[PET-MAD corrected by r²SCAN] orthorhombic Na₂MgF₄ (Pbam): abs(ΔV/V) on melting = 11.7 %, specific enthalpy of fusion = 507 kJ/kg